{"formula": "amorphous oxide of In and Ga in the atomic ratio 1:5", "case": "O atom (bonded to 1 In and 2 Ga; 3.04 Å from the defect) at interstitial H (charge +1; as a hydroxyl; nearest metals Ga at 2.4 Å, Ga at 2.5 Å, Ga at 2.7 Å, Ga at 2.7 Å and In at 3.5 Å)", "xc": "DFT-r2SCAN", "remark": "such values missed their lab check; a learned potential made the glass; includes a lasting rearrangement of the glass", "¹⁷O quadrupole coupling C_Q (eQV_zz/h) [MHz]": 4.46, "quadrupolar asymmetry parameter ηQ": 0.12}
{"formula": "initially clean Si(100)-p(2×2) buckled-dimer surface with F at a coverage of 13.5 × 10¹⁴ cm⁻²", "case": "one impact of a neutral 15 eV Ar atom, normal-incidence trajectory, lateral offset 0.72 Å from F (1.0 Å above top) and 1.81 Å from Si (0.2 Å below top), T = 0 K", "xc": "r²SCAN molecular dynamics", "remark": "one trajectory, not a mean", "end-of-run kinetic energy of the non-escaping atoms at t = 320 fs [eV]": 4.47, "ΔPE at the last time step (320 fs) [eV]": 6.25, "energy dissipated by the damping representing the surrounding solid by the end of the 320 fs run [eV]": 3.52}
{"formula": "the gas-phase reaction CH3C(CH3)NCHCH2 → CH3C(CH3)N + CH2CH", "xc": "PBE0-D3(BJ)", "remark": "not checked against measurements", "reaction enthalpy at 298 K [kJ/mol]": 363.8, "entropy of reaction at 298 K and 1 bar [J/(mol K)]": 181}
{"formula": "amorphous form of In₂O₃", "case": "In atom (neighbours O at 2.14, 2.14, 2.16, 2.18 and 2.34 Å; H at 2.04 Å; nearest metal In at 3.14 Å; 2.04 Å from the defect) at an O vacancy holding one H (charge +1; as H on metal; the missing O was bonded to 4 In; nearest metals In at 2.2 Å, In at 2.3 Å, In at 2.3 Å, In at 2.6 Å and In at 3.9 Å)", "xc": "HSE06 ΔSCF on r²SCAN geometries", "remark": "not checked against measurements; a learned potential made the glass; without the cell's charged background, about 0.2 eV higher per unit of positive charge", "In 3d core-level binding energy shift relative to the In average in the defect-free film [eV]": 0.08}
{"formula": "InAs(110) surface without adsorbates", "case": "reaction Si (adatom) + In (top layer) → Si (top layer) + In (adatom) (incorporation of an adatom), in-plane supercell area 1.57 nm²", "xc": "HSE06-D3(BJ)//r²SCAN+rVV10", "remark": "not checked against measurements", "incorporation energy E_inc, negative for favourable incorporation [eV]": -1.04}
{"formula": "monoclinic zirconium(IV) oxide", "case": "N atom occupying an O lattice site next to a F atom occupying an O lattice site, charge +1, spin 1/2, on the O site with 3 Zr at a mean 2.09 Å and the O site with 3 Zr at a mean 2.09 Å, about C1 symmetry, nucleus: Zr with 6 O at 2.06 to 2.30 Å and 1 N at 2.15 Å, 2.15 Å from the atom with the most spin", "xc": "DFT-HSE06", "remark": "this charge is never the stable one", "⁹¹Zr nuclear quadrupole coupling constant (NQCC) [MHz]": -22.7, "electric field gradient asymmetry parameter": 0.39, "Voronoi spin population of the atom [electrons]": 0.006, "s-projected spin magnetization within the atom's PAW sphere [electrons]": -0.002, "d-projected spin magnetization within the atom's PAW sphere [electrons]": -0.001, "f-electron spin density integrated over the atomic PAW sphere [electrons]": 0.001}
{"formula": "thermal ALD of Rh on Rh(211) from Rh(cod)Cp, then O2, then H2", "case": "doses: 10 Pa for 2 s then 100 Pa for 10 s then 100 Pa for 10 s, with 5 s purges, cod: 1,5-cyclooctadiene", "xc": "a mean-field microkinetic model on rev-vdW-DF2 (worse than guessing on published processes)", "remark": "this model missed its lab check; every site acts as a step edge in the model; the precursor already loosens a ligand as it lands; the model has no sink for the precursor's carbon, so any that stays limits growth; saturation is unsure, as dense layers rebuild the surface; self-limited growth", "net Rh growth per cycle at 200 °C [atoms/nm²]": 1.6, "net Rh growth per cycle at 300 °C [atoms/nm²]": 1.6, "net Rh growth per cycle at 400 °C [atoms/nm²]": 1.4}
{"formula": "a parallel bilayer of GaS midway between AbbA BccB and AbbA CaaC stacking", "case": "at +4% biaxial strain, sites lettered from the bottom, anions in capitals", "xc": "r²SCAN+rVV10", "remark": "not checked against measurements", "relative stacking energy (AbbA BccB set to zero) [meV per unit cell]": 16.92, "distance from the top atomic plane of the lower layer to the bottom atomic plane of the upper layer [Å]": 3.249}
{"formula": "α-quartz SiO2", "sg": "P3221", "case": "C on O's site next to interstitial Na, in its lowest form at each charge", "xc": "DFT-r2SCAN", "remark": "not checked against measurements", "min eig(Pij), elastic dipole tensor, q = -1, EF − E_VBM = 0 (positive for expansion) [eV]": 2.2, "intermediate principal value of the force dipole tensor (elastic dipole, positive for dilation of the crystal) in the -1 charge state, EF at the valence band top [eV]": 5.8, "largest eigenvalue of the defect force-dipole tensor at charge -1, with the Fermi level at the valence band edge (positive when the defect expands the lattice) [eV]": 10.9}
{"formula": "amorphous oxide of In and Zn in the atomic ratio 1:3", "case": "Zn atom (bonded to 4 O at 1.90 to 2.07 Å), sample 6, generated by quenching, no defect introduced", "xc": "r²SCAN with semicore states", "remark": "such values missed their lab check; a learned potential made the glass", "electric quadrupole interaction constant C_Q(⁶⁷Zn) [MHz]": -26.6}
{"formula": "4H-carborundum", "case": "Mo atom occupying a Si lattice site, 4H polytype, charge 0, spin 1, on the quasi-cubic site of Si, about C3v symmetry, nucleus: Mo with 4 C at 2.02 to 2.07 Å, part of the defect and with the most spin", "xc": "DFT-HSE06", "remark": "not checked against measurements", "⁹⁵Mo quadrupolar coupling constant CQ [MHz]": -0.82, "electric field gradient asymmetry parameter": 0.00}
{"formula": "V_Al near the Si₃N₄/Al₀.₂₅Ga₀.₇₅N interface on the polar faces of Al₀.₂₅Ga₀.₇₅N", "case": "3.9-Å depth in Al₀.₂₅Ga₀.₇₅N relative to interface 2, (0001̄) (N-polar) Al₀.₂₅Ga₀.₇₅N face adjoining Si₃N₄, bonded to 4 N atoms", "xc": "HISS", "remark": "one site in one model; the defect moves or rebonds away from this site; the same calculation in HSE06 missed its lab check", "(+3/+1) charge transition level above the VBM of Al₀.₂₅Ga₀.₇₅N [eV]": 1.16}
{"formula": "Pb-doped Sr₅Ti₄O₁₃ (Ruddlesden-Popper phase, 4 Sr replaced per 2 formula units)", "case": "most stable ordering found, relaxed to zero stress, space group P1̄, a ≤ b in the undistorted Ruddlesden-Popper cell, single domain at 0 K, clamped lattice", "xc": "DFT-PBEsol", "remark": "the same calculation in r2SCAN+rVV10 missed its lab check", "large-signal εr (E ∥ a, ±1 MV/cm)": 149, "a-axis polarisation induced by a field of 1 MV/cm [μC/cm2]": 13.14, "capacitive energy density at an a-axis electric field of 1 MV/cm [J/cm³]": 5.20}
{"formula": "F-terminated m-HfO₂(1̄11) (18.3 F nm⁻²)", "case": "surface Hf atom (bonded to 3 O and 4 F, and to O of the adsorbate; 2.2 Å below the adsorbate-free surface's top heavy atom) beside intact adsorbed W(CO)6, adsorbed at a surface density of 0.76 × 10¹⁴ per cm²", "xc": "PBEsol ΔSCF on r²SCAN+rVV10 geometries", "remark": "its lab check passed, but had no case like this; the surface is metastable, as it has a lower form; its calibration, in a metal, may not carry over; a bond of the surface opens; less sure, as electrons probably drifted into a level that the hole pulls down; less sure for a transition metal in a compound", "BE(Hf 4f7/2) relative to E_vac of the surface prior to adsorption (single-line experimental calibration) [eV]": 24.22}
{"formula": "amorphous oxide of Ga and Zn in the atomic ratio 5:1", "case": "O atom (bonded to 4 Ga at 1.89 to 2.04 Å), sample 8, generated by quenching, no defect introduced", "xc": "r²SCAN with semicore states", "remark": "such values missed their lab check; a learned potential made the glass", "¹⁷O quadrupole coupling C_Q (eQV_zz/h) [MHz]": 1.65}
{"formula": "wurtzite aluminium nitride", "case": "N vacancy defect next to a Ga atom occupying an Al lattice site, charge +2, spin 1/2, about Cs symmetry, nucleus: Ga with 3 N at 1.89 to 1.90 Å, part of the defect and with the most spin", "xc": "r²SCAN on HSE06 geometries", "remark": "the isotropic part lacks core polarization; in a test radical the isotropic part was over 25% off the all-electron value", "⁶⁹Ga isotropic hyperfine coupling [MHz]": 168, "⁶⁹Ga anisotropic hyperfine parameter b (A∥ = a + 2b) [MHz]": 41.3}
{"formula": "Ni at the Σ11 (332)[1-10] symmetric tilt grain boundary in bcc Mo", "case": "one solute atom per 0.93 nm²", "xc": "RPBE", "remark": "only its sign in r2SCAN was checked against measurements", "Rice-Wang strengthening energy per solute atom (positive = strengthening, negative = embrittling), solute in its most stable site on either fracture surface [eV]": 0.05}
{"formula": "tungsten mononitride", "sg": "Pm3̄m", "case": "Ca atom occupying a W lattice site", "xc": "PBEsol on r²SCAN geometries", "remark": "not checked against measurements", "Ca impurity formation energy, referenced to bulk Ca and bulk W [eV]": 2.70}
{"formula": "molecular O₂ interstitial defect in low-density a-InGaZnO₄ (5.24 g/cc)", "case": "mean over near-void sites", "xc": "HSE06 (relaxed in HSE06)", "remark": "a learned potential made the glass; not checked against measurements; only 4 of 8 sites gave a value; it may sooner change its charge at most sites; a lower hop is often missed; one hop doesn't show how mobile it is; the sites that gave a value needn't be typical", "lowest single-hop migration barrier of O₂ in charge state 0 [eV]": 2.02}
{"formula": "reaction NiCp2(g) → Ni(s) + 5/3 C6H6(g)", "xc": "rev-vdW-DF2", "remark": "this method missed its lab check, putting depositions too far uphill", "electronic contribution to the reaction energy [eV]": -2.31, "ΔrG at 200 °C, pi = 1 bar for every gas [eV]": -2.57, "ΔrG at 300 °C, pi = 1 bar for every gas [eV]": -2.63, "ΔrG at 400 °C, pi = 1 bar for every gas [eV]": -2.69}
{"formula": "amorphous In-Ga oxide (In:Ga = 3:1)", "case": "In atom (with a share of the trapped electrons; neighbours O at 2.15, 2.23 and 2.44 Å; H at 1.99 Å; nearest metal In at 2.95 Å; 1.55 Å from the defect) at an O vacancy with one H 2.6 Å away (charge -1; as H on metal; the missing O was bonded to 3 In; the metals nearest to the vacant site are In at 1.6 Å, In at 2.2 Å, In at 2.5 Å, In at 2.8 Å and Ga at 3.0 Å)", "xc": "HSE06 on r²SCAN geometries", "remark": "such values missed their lab check, which had only other elements; a learned potential made the glass; it may ionize in a larger cell; metals trap two of the electrons, and in HSE06 such forms are almost never as stable as charge +1", "¹¹⁵In C_Q [MHz]": -336, "quadrupolar asymmetry parameter ηQ": 0.53}
{"formula": "C_S in the top S plane paired with the nearest-site C_S in the bottom plane of free-standing ML 2H-MoS₂", "xc": "rev-vdW-DF2", "remark": "not checked against measurements", "formation energy when neutral (from graphite and α-S) [eV]": 7.08}
{"formula": "reaction chd* → cyclo[CH2CHCHCHCHCH]* + H* on Ir(111) precovered with 1.9 (EtCp) per nm²", "case": "1.61 nm² cell, chd: 1,3-cyclohexadiene", "xc": "rev-vdW-DF2", "breaking C-H bond distance at the TS [Å]": 1.47, "magnitude of the imaginary frequency at the transition state in the rigid-slab approximation [cm-1]": 752, "net charge on the adsorbate at the saddle point (Bader partitioning) [e]": -0.25, "ΔE_ZPE‡ for the forward reaction [eV]": -0.13}
{"formula": "amorphous In-Ga-Zn-O (In:Ga:Zn = 2:1:2)", "case": "Ga atom (bonded to 4 O; 3.21 Å from the defect) at an O vacancy holding one H (charge +1; as H on metal; the missing O was bonded to 1 In, 1 Ga and 1 Zn; nearest metals Ga at 1.7 Å, In at 2.3 Å, Zn at 2.4 Å, In at 3.3 Å and Zn at 3.3 Å)", "xc": "HSE06 on r²SCAN geometries", "remark": "such values missed their lab check; a learned potential made the glass", "⁷¹Ga quadrupolar coupling constant C_Q [MHz]": -15.4}